Within DD-RSH-CAM, Se replacing F in CaF₂ in Fm3̄m, no. 225 is found to have a Se–Ca nearest-neighbour bond length for charge 0 of 2.67 Å, a Se dopant offset from the lattice site at q = 0 of 0.01 Å, a Se–Ca nearest-neighbour bond length for charge -1 of 2.59 Å and a Se dopant offset from the lattice site at q = -1 of 0.00 Å.